Computed values

Stillinger-Weber (force field) gives CdZnSSe (space group P3m1) a C<sub>44</sub> of 33.81 GPa, a Poisson's ratio (Voigt–Reuss–Hill average) of 0.282, a polycrystalline longitudinal elastic wave velocity v<sub>l</sub> of 4.771 km/s, a transverse acoustic velocity v<sub>T</sub> in polycrystalline form of 2.628 km/s and a θ<sub>D</sub> from the mean sound velocity of 304.0 K.
MACE-MPA-0 (machine-learned potential) predicts that Ba2PbMoO6 (space group P4/mmm) has a C<sub>44</sub> of 45.98 GPa.
MACE-MPA-0 (machine-learned potential) predicts that Hf3Ru3BiAs2 (space group P3) has a C<sub>44</sub> of 65.52 GPa, a Poisson's ratio (Voigt–Reuss–Hill average) of 0.344, a polycrystalline longitudinal elastic wave velocity v<sub>l</sub> of 4.491 km/s, a transverse acoustic velocity v<sub>T</sub> in polycrystalline form of 2.188 km/s and a θ<sub>D</sub> from the mean sound velocity of 281.4 K.
PET-MAD-S 1.6 (machine-learned potential) gives CTa<sub>2</sub> (space group P-3m1) (in the unit cell of CV<sub>2</sub>) a C<sub>44</sub> of 230.4 GPa, a Poisson's ratio (Voigt–Reuss–Hill average) of 0.329, a polycrystalline longitudinal elastic wave velocity v<sub>l</sub> of 7.219 km/s, a transverse acoustic velocity v<sub>T</sub> in polycrystalline form of 3.643 km/s and a θ<sub>D</sub> from the mean sound velocity of 551.0 K.